DFT results

SevenNet-0 (machine-learned potential) run on Pb2Sn2Te3S (space group P4/mmm) (remark: doubtful: the cell and its end members may not have kept one structure) finished: mixing energy relative to PbSnS2 and PbSnTe2 in the P4/mmm structure = 61.54 meV/atom